With r2SCAN on r2SCAN+rVV10 geometries, we obtain for intact adsorbed HfCl4 on bare Ru(0001) (coverage 0.99 per nm²) a work function with the adsorbate of 5.27 eV.